Computed values

transition-state theory on RPBE with r2SCAN+rVV10's prefactor gives a single Mo adatom on the Cu(111) surface whose outermost layer is one-quarter Ga (remark: not checked against measurements; the added element's arrangement is assumed) a single-path hopping rate in the most favorable direction at 25 °C of 3.1e+10 s⁻¹.